We ran r2SCAN ΔSCF on an In atom (neighbours O at 2.05, 2.11, 2.16, 2.20, 2.23 and 2.37 Å; nearest metal Zn at 2.97 Å) in low-density non-crystalline InGaZnO₄ (mass density 5.53 g/cm³) (pristine, quenched model 7) (remark: not checked against measurements; a learned potential made the glass) and found that its In 3d binding energy relative to the average for indium in the defect-free film is -0.07 eV.